formula, system, theory, result
aqueous [WOCl2(OH)(H2O)2], "octahedral, doublet", B3LYP-D4/C-PCM with 12 explicit outer waters, mean bond length from W to Cl 2.426 Å; mean bond length from W to oxo 1.716 Å; mean bond length from W to hydroxide 1.951 Å; mean bond length from W to water 2.197 Å; number of hydrogen bonds donated to the outer waters 5; number of hydrogen bonds accepted from the outer waters 2
[WCl6]⁻ in aqueous solution, "octahedral, spin multiplicity 2", B3LYP-D4/C-PCM with 12 explicit outer waters, mean bond length from W to Cl 2.361 Å; number of hydrogen bonds donated to the outer waters 0.00; number of hydrogen bonds accepted from the outer waters 2